{"formula": "SnCO3", "sg": "Pnma", "xc": "DFT-r2SCAN", "electron mass (along b) [m_e]": 0.70, "electron mass (along c) [m_e]": 1.9, "electron mass (along a) [m_e]": 3.3}
{"formula": "C5Nb5Zr", "sg": "#12", "xc": "DFT-r2SCAN", "states at the Fermi level per eV per atom of its element (Zr 4d)": 0.19, "states at the Fermi level per eV per atom of its element (Nb 4d)": 0.54, "states at the Fermi level per eV per atom of its element (C 2p)": 0.12}